amorphous SiO2 functionalized with 4.1 Si-CH3 groups per square nanometer, reaction aniline → NHPh* + H* (by N-H scission, opening one of the surface's Si-O bonds), 1.45 nm² cell, gas at 10 Pa / transition-state theory on rev-vdW-DF2//r2SCAN+rVV10 (remark: this method missed its lab check on sticking probabilities; may include the release of crowding strain; one patch of a glass that a learned potential made; the saddle covers only part of the step; the slab may have a lower form) / Arrhenius activation energy for reaction from the adsorbed state (250 °C): 1.18 eV / base-10 logarithm of the unimolecular rate constant from the adsorbed state in s⁻¹ at 250 °C: 0.2 / log10 of the reverse rate constant in s⁻¹ at 250 °C: 6.1 / log10 of the site-normalized forward reaction rate in s⁻¹ at 250 °C, treating the reaction as irreversible: -6.1
(323) twinning boundary of C11b MoSi2 / PBEsol + Landauer transport (remark: the same calculation in r2SCAN missed its lab check on pure metals' clean boundaries; sensitive to the cell, as the crystal has few channels) / areal resistance: 16.4 fΩ m² / mean electron reflectance: 69.0 % / area-normalised Landauer conductance, G/A: 0.04207 ×10¹⁵ S/m²
V_O near the a-Al2O3/a-InGaZnO4 interface, 2.0 Å into the amorphous Al2O3 from interface 2, total charge +2, reaction: H in the O vacancy + H on a nearby anion → the vacancy + H2 / HISS + transition-state theory with a kT/h prefactor (remark: one path at one site in one model; may include a change elsewhere in the stack; the reactants have a lower arrangement; not checked against measurements) / log10 of the ZPE-corrected forward rate constant in s⁻¹ at 125 °C: 8.9 / log10 of the ZPE-corrected forward rate constant in s⁻¹ at 400 °C: 10.8
Si(111), with one Cl on each top Si atom, etch step (*Si)2SiCl2 + HCl(g) → (*Si)SiCl3 + *SiH (HCl breaking the Si-Si back bond; once the site has reacted with 1 HCl), 1.15 nm² cell / rev-vdW-DF2//r2SCAN+rVV10 (remark: r2SCAN+rVV10 missed its lab check on barriers; includes the strain of a crowded layer) / energy barrier from the adsorbed state: 2.54 eV / transition state energy with respect to the separated reactants: 2.39 eV / reverse barrier: 2.24 eV / overall activation barrier (maximum energy increase from any state to a subsequent one): 2.54 eV
free pair of neutral scandium and chromium atoms, lowest electronic state found, the interaction energy over the bare nuclei's repulsion / scalar-relativistic r2SCAN (remark: not checked against measurements) / Coulomb screening function at an internuclear distance of 0.2 Å: 0.263 / Coulomb screening function at an internuclear distance of 0.25 Å: 0.205 / Coulomb screening function at an internuclear distance of 0.3 Å: 0.160 / Coulomb screening function at an internuclear distance of 0.35 Å: 0.125 / Coulomb screening function at an internuclear distance of 0.4 Å: 0.0990 / Coulomb screening function at an internuclear distance of 0.45 Å: 0.0805
Ni cluster with 4 atoms on θ-TaN(0001), the next N sites being fully occupied by NH, lowest form found, unreacted with the surface / r2SCAN+rVV10 (remark: this method missed its lab check; a lower flat form between the capping groups may have been missed; a much lower form may have been missed; rests on an intact structure that is metastable against reacting with the surface; the program warned about an electronic state; the slab's magnetism may be an artefact; a cluster changed between flat and heaped in this method; the flat form may be barely stable, or a saddle; an idealized termination) / reaction energy for cluster(N) → cluster(N−1) + isolated adatom, all adsorbed: 0.85 eV
magnesium- and tantalum-codoped wurtzite AlN, with 25% and 12.5% of cation sites occupied, respectively, (0001) film at -1% biaxial strain, one quasi-random Al30Mg12Ta6N48 cell / DFT (r2SCAN) (remark: the same calculation in r2SCAN+rVV10 missed its lab check) / thickness-extensional coupling factor squared, k_t²: 10.0 %
5-layer stack of BN in Ab Bc Ca Ab Ba stacking, sites lettered from the bottom, anions in capitals / r2SCAN+rVV10 (remark: not checked against measurements) / absolute K-point VBM position (referenced to the vacuum above): -5.725 eV / layer-projected weight of the valence band maximum (VBM) on layer 1 from the bottom: 100 % / layer-projected weight of the valence band maximum (VBM) on layer 2 from the bottom: 0.00 % / layer-projected weight of the valence band maximum (VBM) on layer 3 from the bottom: 0.00 % / layer-projected weight of the valence band maximum (VBM) on layer 4 from the bottom: 0.00 % / layer-projected weight of the valence band maximum (VBM) on layer 5 from the bottom: 0.00 %